Computed values

SiO2(101) (α-cristobalite, single SiOH: 4.9 nm⁻²), Hf atom (in C4H9Cl2HfO; bonded to O and 2 Cl, and to 2 O of the surface) of the adsorbed product of the step O-HfCl3* + tBuOH → O-HfCl2(OtBu)* + HCl (earlier: HfCl4 binds at O-H and loses Cl as HCl), 0.61 nm⁻² coverage by r2SCAN ΔSCF on r2SCAN+rVV10 geometries (remark: its lab check passed, but had no case like this; its calibration, in a metal, may not carry over; the product may have lower forms; less sure for a transition metal in a compound) => Hf 4f7/2 core-electron binding energy (CEBE) from the adsorbate-free substrate's vacuum level on a scale anchored to one measured line 22.75 eV
amorphous phase of InGaZnO4 (270 K/ps quench), O atom (bonded to 1 In and 2 Ga; 3.19 Å from the defect) at an O vacancy (charge 0; the missing O was bonded to 2 In and 1 Ga; nearest metals Ga at 1.6 Å, In at 1.7 Å, In at 2.5 Å, In at 3.5 Å and In at 3.5 Å) by r2SCAN (remark: not checked against measurements; a learned potential made the glass; with the core hole its sign may differ) => initial-state contribution to the O 1s binding energy shift from the average over O atoms in the defect-free film 0.88 eV, change in the atom's initial-state O 1s binding energy on introducing the defect 0.05 eV
NH2 adsorbed on Ge(100)-(2×1), with one Cl on each dimer atom, coverage 0.78 per nm², reacted: its N on 2 Ge, inserted into a surface bond, and in the surface 1 Ge-Ge bond opened by r2SCAN+rVV10 (remark: not checked against measurements; electrons probably enter the slab's conduction band, so it's sensitive to the cell and method; other products may be lower) => reactive adsorption energy E_ads vs. gas-phase adsorbate (more negative = stronger binding) -1.98 eV
BF on B-precovered Mo(110) (23.2 B/nm²), supercell area of 1.12 nm² by rev-vdW-DF2 (remark: this method missed its lab check on clean surfaces) => formation energy referenced to gas-phase BH3, HF and H2 -2.97 eV, ΔΔE_ads vs. clean surface (positive = weaker binding) -0.34 eV
amorphous In-Zn oxide (In:Zn = 1:1), O atom (bonded to 3 In and 1 Zn; 2.89 Å from the defect) at an O vacancy holding two H (charge 0; as two H on metals; the missing O was bonded to 4 In; nearest metals In at 2.1 Å, In at 2.1 Å, In at 2.3 Å, In at 2.5 Å and In at 3.5 Å) by LAK on r2SCAN geometries (remark: such values missed their lab check; a learned potential made the glass; includes a lasting rearrangement of the glass) => nuclear quadrupole coupling constant C_Q of ¹⁷O 1.31 MHz
freestanding HfO2 membrane with (111) faces and 5 cation layers, derived from the polar oIII polymorph (Pca2_1), polar axis c, in-plane lattice relaxed, with areas as cut, with 1 × (OH⁻ added on the positive face and H⁺ added on the negative face) per 45 Å² cell by PBEsol on r2SCAN+rVV10 geometries (remark: not checked against measurements; sensitive to the arrangement of H) => vacuum-level shift on going from the negatively to the positively polarised face 0.05 eV
amorphous Al2O3 film surface with an areal OH density of 7.2/nm², reaction O-H* + HfCp(OMe)3 → O-Hf(C5H5)(OMe)2* + MeOH (HfCp(OMe)3 = (cyclopentadienyl)trimethoxohafnium), surface cell area 1.11 nm² by r2SCAN+rVV10 (remark: one patch of a glass that a learned potential made; the slab has a lower form) => Bader charge of the reacting H atom at the transition state 0.63 e, Bader charge of the reacting Hf atom at the transition state 2.55 e
diamond cubic elemental silicon, C at a substitutional site adjacent to N in an interstitial position, charge 0, spin 1/2, about C1 symmetry, nucleus: Si with 1 N at 1.79 Å and 3 Si at 2.33 to 2.45 Å, 3.05 Å from the atom with the most spin by DD-PBE0 on HSE06 geometries => Voronoi spin population of the atom 0.016 electrons
diffusion of the Ni vacancy along the coincidence interface of NiAl(110) with Ru(0001), 8:15 coincidence cell, rotation angle 30°, Ru strained by -0.2% and -2.2% by RPBE (remark: the same calculation in r2SCAN missed its lab check; an idealized interface; may depend on the cell's width) => migration barrier along [1-10] 1.47 eV, lowest-direction migration energy relative to bulk -0.91 eV, migration barrier in the easiest direction minus the bulk's, plus the segregation energy -1.26 eV
the reaction HCOOH* → COOH* + H* on Ru(10-11) by RPBE//rev-vdW-DF2 => transition-state energy relative to the adsorbed reactant 0.04 eV, transition-state energy referenced to the vapour-phase reactant 0.03 eV
β-Si3N4 (P63/m), interstitial Si, charge +2, atom: Si with 4 N at 2.06 to 2.52 Å and 1 Si at 2.62 Å, part of the defect by HSE06 ΔSCF on r2SCAN geometries (remark: such values missed their lab check; the frozen core may make Si's shifts 10 to 20% too large) => Si 2p core-level binding energy shift from the defect-free crystal 1.70 eV
LuMo6S8 (R-3), r2SCAN structure by LAK + Boltzmann transport with a constant relaxation time (remark: the same calculation in r2SCAN missed its lab check on Hall coefficients for a constant mean free path; so anisotropic that a polycrystal's value can lie far from the mean) => initial slope dρ_H/dB of the ordinary Hall resistivity for B ∥ a at 295 K (negative if electron-like) 14.1 ×10⁻¹⁰ m³/C, ordinary Hall coefficient R0 in the low-field limit (T = 295 K, H ∥ c, negative for electrons) 48.7 ×10⁻¹⁰ m³/C, orientation-averaged normal Hall coefficient at 295 K (low field, negative for n-type conduction) 25.6 ×10⁻¹⁰ m³/C
thermal ALD of Ir on Ir(111) using Ir(Me-amd)(CO)2 and H2O, doses: 10 Pa for 2 s then 100 Pa for 10 s, with 5 s purges, Me-amd: N,N'-dimethylacetamidinate by a mean-field microkinetic model on RPBE//rev-vdW-DF2 (worse than guessing on published processes) (remark: this model missed its lab check; the model has no sink for the precursor's carbon, so any that stays limits growth; near this end, growth that counts as self-limited may still rise with the dose) => onset temperature of the ALD window in a scan from 50 to 400 °C 375 °C
amorphous In-Ga-Zn oxide (In:Ga:Zn = 1:1:4), Zn atom (bonded to 6 O; 3.29 Å from the defect) at an O vacancy (charge 0; the missing O was bonded to 1 In and 3 Zn; nearest metals Zn at 1.5 Å, Zn at 1.7 Å, Zn at 1.8 Å, In at 2.3 Å and Zn at 3.3 Å) by LAK on r2SCAN geometries (remark: such values missed their lab check; a learned potential made the glass) => QCC C_Q for Zn-67 14.4 MHz